[PBEsol on HSE06 geometries] GaN, B(Ga)-Zn(Ga) pair, charge 0, spin 1/2, about C1 symmetry, nucleus: B with 3 N at 1.49 to 1.55 Å, part of the defect, 2.78 Å from the atom with the most spin: a_iso(¹¹B) = 0.40 MHz, dipolar hyperfine coupling T of ¹¹B (A∥ = a_iso + 2T) = 0.40 MHz, C_Q(¹¹B) = 3.32 MHz, Voronoi atomic spin population ρ = 0.000 electrons
[HSE06] corundum (Al2O3), Be(Al), charge +2, spin 3/2, about C3 symmetry, nucleus: Al with 6 O at 1.83 to 2.00 Å, 2.0 Å from the atom with the most spin (remark: the isotropic part lacks core polarization): ²⁷Al principal hyperfine constant A_ii (smallest in magnitude) = -12.6 MHz, principal ²⁷Al hyperfine coupling of second-largest magnitude = -12.6 MHz, principal ²⁷Al hyperfine coupling of largest magnitude = -12.7 MHz
[r2SCAN+rVV10] OH-covered monoclinic HfO2(-111) (2.3 terminal OH nm⁻², 2.3 bridging OH nm⁻²), band of the Ru-C stretch of CH bonded to two C and Ru (mixed with the antisymmetric Hf-O stretch of O bonded to three Hf and Ru; symmetric Hf-O stretch of O bonded to two Hf and Ru; one mode per cell) at the reacting site after the step O-H* + RuCp2 → O-Ru(C5H5)* + CpH, 1.3 nm² surface cell (remark: not checked against measurements; the product may have lower forms; less sure, as it couples to atoms that were held): infrared intensity I_⊥ (per cell, field perpendicular to the surface plane) = 0.1 km/mol
[r²SCAN] SiO2 (P3_121), cleavage fracture on (11-20) planes, low-quartz structure, puckered cut whose two faces mesh to a depth of 1.05 Å, O atoms topmost on each: maximum local magnetic moment at a rigid opening of 1.9 Å = 0.18 μ_B, maximum local magnetic moment at a rigid opening of 2.6 Å = 0.40 μ_B, maximum local magnetic moment at a rigid opening of 3.6 Å = 0.47 μ_B
[harmonic transition-state theory on r2SCAN+rVV10//rev-vdW-DF2] reaction Ru(chd)(CO)3* → Ru(chd)(CO)2* + CO* on Ru(0001) precovered with 7.5 CO per nm², 1.59 nm² cell, chd: 1,3-cyclohexadiene (remark: the same calculation in rev-vdW-DF2 missed its lab check on clean surfaces' barriers; may be too fast, as any rise to the separated fragments isn't counted): log10(k_f/s⁻¹) at 200 °C = 10.0, log10(k_f/s⁻¹) at 300 °C = 10.7, log10(k_f/s⁻¹) at 400 °C = 11.1, base-10 logarithm of the reaction probability per incident gas molecule at 300 °C, if not blocked by the layer = 0.0
[PBEsol on HSE06 geometries] monoclinic ZrO2, Pt(Zr), charge +2, spin 1, about C1 symmetry, nucleus: Zr with 7 O at 2.05 to 2.28 Å, 3.72 Å from the atom with the most spin (remark: hardly checked against measurements for such a metal; a lower, rearranged state exists; the isotropic part is numerically unsure by about 3 MHz; the isotropic part lacks core polarization): ⁹¹Zr isotropic hyperfine coupling constant = -5.15 MHz
[LAK with a full core hole on r2SCAN geometries] amorphous 2:2:1 indium-gallium-zinc oxide, O atom (neighbours Ga at 1.81 Å (which has 4 O), Ga at 1.95 Å (5 O), Zn at 2.08 Å (5 O)), defect-free quenched configuration #6, spectral broadening 1 eV, measured ZnO peak used as the energy calibration standard (remark: not checked against measurements; a learned potential made the glass): X-ray absorption cross-section σ at O K-edge peak 1 of 3 = 1.18 Mb, σ_peak (O K-edge, 2nd of 3 peaks) = 0.70 Mb, O K-edge absorption cross section at the 3rd of 3 peaks = 0.55 Mb
[rev-vdW-DF2] amorphous InGaZnO4 slab bearing 6.9 OH per square nanometer of surface, band of the In-O stretch of OH bonded to Al and In (mixed with the bend of OH bonded to Al and In; the lower in wavenumber of 2 such; one mode per cell) at the reacting site before the step O-H* + O-AlMe2* → (O)2AlMe* + CH4 (earlier: AlMe3 monomer binds at O-H and loses Me as CH4), 1.2 nm² surface cell (remark: such values missed their lab check in r2SCAN+rVV10; one small patch, and a learned potential made the glass; less sure, as it couples to atoms that were held): ω_harm = 348 1/cm
[rev-vdW-DF2 on r2SCAN+rVV10 geometries] a-SiOₓ (x = 1.75, Si40O70 model), reaction Si-Si + H2 → Si-H + H-Si of one molecule with one Si-Si bond, minimum over the sampled bonds of this type (remark: the same calculation in r2SCAN+rVV10 missed its lab check on reaction energies; the glass is a bond-switching model): energy change on reaction, starting from the free gas and the gas-free glass (negative when favoured) = 0.00 eV
[PBEsol ΔSCF on r2SCAN+rVV10 geometries] clean Cu(111), O atom (bonded to N, and to Cu of the surface) of intact adsorbed Co(CO)3(NO), surface concentration Γ = 1.14 nm⁻² (remark: its lab check passed, but had no case like this): O 1s binding energy (referenced to the Fermi level, calibrated to one measured line) = 530.55 eV
[RPBE//rev-vdW-DF2] step ZrHF3* + H* -> ZrF3* + H2* over Al-terminated D0₂₃ ZrAl3(110) (remark: the saddle is mainly another motion than the bond's breaking): transition-state energy relative to the separately adsorbed reactants = 1.17 eV
[r²SCAN] amorphous In2O3 (a-In2O3), In atom (bonded to 6 O at 2.05 to 2.32 Å), sample 5, generated by quenching, no defect introduced (remark: such values missed their lab check, which had only other elements; a learned potential made the glass): ¹¹⁵In quadrupolar coupling constant C_Q = -149 MHz, asymmetry η_Q of the quadrupole coupling tensor = 0.55
[PBE0-D3(BJ)//ωB97X-D3(BJ)] gas-phase insertion Ru(CH3)Cp(CO)2 + SiCl2 → Ru(SiCl2CH3)Cp(CO)2 (remark: the same calculation in ωB97M-V missed its lab check on transition metals' reaction enthalpies): molar reaction enthalpy Δ_rH at T = 298 K = -320.3 kJ/mol
[HSE06] sinoite (Si2N2O), C(N)-O(N) pair, charge +1, spin 1/2, about C1 symmetry, nucleus: Si with 2 O at 1.59 to 1.78 Å, 1 N at 1.69 Å and 1 C at 1.79 Å, 1.79 Å from the atom with the most spin: Voronoi atomic spin population ρ = 0.018 electrons, s contribution to the site's PAW-sphere spin magnetisation = -0.005 electrons, integrated p spin density inside the atomic PAW sphere = -0.005 electrons, d-projected spin magnetization within the atom's PAW sphere = 0.011 electrons
[LAK on r2SCAN geometries] amorphous 3:2:1 indium-gallium-zinc oxide, O atom (bonded to 4 In; 2.55 Å from the defect) at interstitial H (charge -1; as a hydroxyl; nearest metals Ga at 2.5 Å, In at 2.7 Å, In at 2.9 Å, In at 2.9 Å and In at 3.0 Å) (remark: such values missed their lab check; a learned potential made the glass; it may ionize in a larger cell; metals trap two of the electrons, and in HSE06 such forms are almost never as stable as charge +1; includes a lasting rearrangement of the glass): ¹⁷O quadrupole coupling constant (C_Q) = -2.89 MHz